According to HSE06 on r²SCAN+rVV10 geometries, an m-ZrO₂ (1̄01) slab in vacuum (P21/c, 8 cation layers) (uncovered surfaces) (remark: this method missed its lab check; the k-mesh can miss a band edge) has an ionization energy from the bulk VBM averaged over both surfaces of 7.34 eV.

According to r²SCAN+rVV10, the 6-cation-layer free-standing (101̄0) slab of hexagonal wurtzite AlN (P63mc) (under -2% biaxial strain, clean surfaces) (remark: the same calculation in HSE06 missed its lab check; the k-mesh can miss a band edge) has an ionization energy from the bulk VBM averaged over both surfaces of 6.17 eV.

At the HSE06 on r²SCAN+rVV10 geometries level, an m-HfO₂ (100) slab in vacuum (P21/c, 6 cation layers) (1 added O (peroxo) per side per 27 Å² cell) (remark: not checked against measurements; the k-mesh can miss a band edge) shows an IE (higher-E_vac face) of 8.60 eV, an ionisation potential referenced to the lower of the two faces' vacuum levels of 7.64 eV, an electron affinity of the surface with the higher vacuum level of 4.15 eV, an electron affinity (EA) on the lower-vacuum-level side of 3.19 eV and a calculated E_gap (counting any surface states) of 4.45 eV.

According to r²SCAN+rVV10, an unsupported 5-cation-layer Hf₀.₅Zr₀.₅O₂ (101) slab cleaved from the tetragonal P42/nmc phase (indexed with a = 3.6 Å, b = 3.6 Å, c = 5.2 Å, Hf and Zr on alternating planes, each surface with 2 × (2 F in place of one O) per 45 Å²) (remark: not checked against measurements; the k-mesh can miss a band edge) has an IE (higher-E_vac face) of 9.23 eV, an ionisation potential referenced to the lower of the two faces' vacuum levels of 9.19 eV, an electron affinity of the surface with the higher vacuum level of 4.22 eV, an electron affinity (EA) on the lower-vacuum-level side of 4.19 eV and a calculated E_gap (counting any surface states) of 5.01 eV.

According to r²SCAN+rVV10, a substrate-free brookite-type TiO₂ film ((010) orientation, 5 cation layers) (Miller indices referred to a 9.2 × 5.4 × 5.1 Å cell, clean surface) (remark: the same calculation in HSE06 missed its lab check; the k-mesh can miss a band edge) has an ionization energy from the bulk VBM averaged over both surfaces of 7.43 eV.

According to one-shot HSE06 on r²SCAN+rVV10 orbitals and geometries, a free-standing α-Ga₂O₃(011̄2) slab (corundum, R3̄c) with 14 cation layers (Miller indices referred to a 5.0 × 5.0 × 13.4 Å cell, clean surface) (remark: not checked against measurements; the k-mesh can miss a band edge) has an average ionization potential of the two surfaces of 7.80 eV, a depth of the conduction band minimum below the vacuum level, averaged over both faces of 3.69 eV and a calculated E_gap (counting any surface states) of 4.11 eV.